PtZn2Ga in P4/mmm / r2SCAN+SOC (remark: doubtful) / avg. Fermi velocity v_F 9.768 10⁵ m/s
orthorhombic tridymite (silicon dioxide) in C2221, under uniaxial strain of -3% in the [001] direction, other dimensions fixed / DFT-HSE06 / mean distance to the closest neighbouring atom 1.603 angstrom / shortest bond length from O to its first coordination sphere 1.596 angstrom / maximum first-shell bond length around oxygen 1.612 angstrom
ZnTa2N4 in Fd-3m / HISS / average volume per atom 11.8 Å^3/atom
CaZn5P4 in P-3m1 / DFT-PBEsol / ΔH_f -0.38 eV/atom
SrClBr in P4/nmm / DFT-r2SCAN / static dielectric constant 7.8
ScAlTa2O8 in Cmmm / MS1 / average volume per atom 11.2 Å^3/atom
scheelite-type yttrium orthovanadate, -1% isotropic strain within the (100) plane / MACE-MPA-0+D3(BJ) (machine-learned potential) / strain energy 1.547 meV atom⁻¹ / average in-plane stress (tensile positive) -2.031 GPa
TaNb2Cu6In3 in Cmmm / DFT-r2SCAN / calculated E_gap 0.00 eV
VNb4N5 in P-6m2 / DFT-HSE06 / ΔH_f -1.25 eV/atom
Cd3WN4 in I-42m / DFT-PBEsol (remark: doubtful) / harmonic mean of the directional hole effective masses 0.832 mₑ
Cd5Hg3S8 in P3m1, -1% biaxial strain in the (0001) plane / r2SCAN50 / calculated E_gap 3.67 eV
ordered Co2Al2Si0.5Ge0.5 in C2/m / PET-OMat-S (machine-learned potential) / shear modulus (VRH average) 84.91 GPa / isotropic Young's modulus in the Voigt–Reuss–Hill (VRH) scheme 214.3 GPa / maximum zone-centre phonon frequency ω_max of the modelled cell 379.3 cm⁻¹ / energy of mixing ΔE_mix (reference states: Co2Al2Si and Co2Al2Ge, both in space group P-3m1) 1.618 meV atom⁻¹ / VRH Poisson's ratio 0.262 / polycrystalline longitudinal sound velocity 6.885 km s⁻¹